DFT results

At the RPBE level, Si at the coincidence interface of Mo(110) with Si-terminated 3C-SiC(111) (A = 0.84 nm² per solute, coincidence lattice of 6:5 surface meshes, azimuthal rotation 19.5°, SiC strained by 2.3% and 0.2%) (remark: not checked against measurements; an idealized interface, with no sites tried inside the SiC) shows a solute segregation energy to the lowest-energy site from a substitutional site in bulk Mo (negative if bound) of -0.45 eV.